Formula	Symmetry	System	Theory	Result
CsCl-type ruthenium monosilicide	-	-	RPBE	density of states within about 0.2 eV of the Fermi energy 0.129 states/eV per atom; arithmetic mean of the Voigt and Reuss shear moduli 103.8 GPa; Young's modulus (Voigt–Reuss–Hill average) 273.3 GPa; c11 484.3 GPa; c12 130.8 GPa; c44 71.54 GPa
rhombohedral RuCoNi₂Al₄	R3̄m, No. 166	+0.8% biaxial strain in the (0001) plane	DFT-LDA	density of states within about 0.2 eV of the Fermi energy 0.680 states/eV per atom; maximum spin magnetic moment on a single atom 0.001 μB
tetragonal SrCuZnGe₂	I4̄m2, No. 119	+1.5% biaxial strain in the (001) plane	r2SCAN+rVV10	density of states within about 0.2 eV of the Fermi energy 0.230 states/eV per atom
Ni3In2S2	R-3m	-	r2SCAN meta-GGA	density of states within about 0.2 eV of the Fermi energy 0.427 states/eV per atom
SnSi2CGe2	Cm	+1.12% shear strain between [001] and [010]	DFT-LDA	density of states within about 0.2 eV of the Fermi energy 0.159 states/eV per atom; ΔE vs. the undeformed cell 0.546 meV atom⁻¹; τ 0.853 GPa
rhombohedral PbHgTe₂	R3̄m, No. 166	-	revTPSS	density of states within about 0.2 eV of the Fermi energy 0.342 states/eV per atom; mean magnitude of the group velocity on the Fermi surface 6.144 10⁵ m/s
PdInSi	I4mm	-	r2SCAN meta-GGA	density of states within about 0.2 eV of the Fermi energy 0.399 states/eV per atom
orthorhombic Zr₂TiVSi₄	Pmm2, No. 25	-	DFT (PBEsol)	density of states within about 0.2 eV of the Fermi energy 0.520 states/eV per atom
orthorhombic GeSiCSn	Pmm2, No. 25	at 15 GPa	DFT-LDA	density of states within about 0.2 eV of the Fermi energy 0.230 states/eV per atom; mean magnitude of the group velocity on the Fermi surface 8.995 10⁵ m/s
hexagonal ordered Hf₀.₅Zr₀.₅	P6̄m2, No. 187	-3% biaxial strain in the (0001) plane	DFT (PBEsol)	density of states within about 0.2 eV of the Fermi energy 0.949 states/eV per atom; average of the two in-plane principal stresses (tension taken as positive) -5.736 GPa
B1 silicon carbide	-	+1% biaxial strain in the (001) plane	DFT (PBEsol)	density of states within about 0.2 eV of the Fermi energy 0.147 states/eV per atom; ΔE vs. the undeformed cell 2.045 meV atom⁻¹; average of the two in-plane principal stresses (tension taken as positive) 4.064 GPa; mean magnitude of the group velocity on the Fermi surface 5.104 10⁵ m/s
GaVC2	P3m1	+3.6% biaxial strain in the (0001) plane	DFT (PBEsol)	density of states within about 0.2 eV of the Fermi energy 0.309 states/eV per atom; ΔE vs. the undeformed cell 32.34 meV atom⁻¹; average of the two in-plane principal stresses (tension taken as positive) 12.34 GPa